Compound	Space group	Theory	Result	measured
ZnGa₉As₉S	R3m	r2SCAN+rVV10	heat of formation -0.48 eV atom⁻¹	-
NaBa₁₇Ca₉O₂₇	Cm	PBE0	mass density 5.28 g cm⁻³; energy above the convex hull of competing phases 109 meV/atom	-
ordered In₀.₈₇₅Ga₀.₁₂₅Sb(110) slab	F4̄3m	r2SCAN+rVV10	semi-local DFT electron affinity (EA) 4.51 eV; semilocal IP 4.67 eV	-
B33 HfPt(131) slab	Cmcm	DFT (r2SCAN)	surface energy γ 2.00 J/m^2	-
In2Te	P-3m1	r2SCAN+rVV10	mass density 5.75 g cm⁻³; energy above the convex hull of competing phases 81 meV/atom; cohesive energy (E_coh) 2.81 eV atom⁻¹; electronic density of states at the Fermi level N(EF) 0.21 per eV per atom	In2Te (phase not stated): density 6.47 g/cm³
Ga₂Al₂TiO₈	C2/m	hybrid DFT (HSE06)	calculated bandgap energy 4.22 eV	-
GdO(NO₂)	Cmme	r2SCAN+rVV10	mass density 5.28 g cm⁻³; energy above the convex hull of competing phases 163 meV/atom; cohesive energy (E_coh) 5.43 eV atom⁻¹	-
Pd13Hg3	I4/mmm	DFT (r2SCAN)	total magnetic moment per atom 0.00 μB/atom	-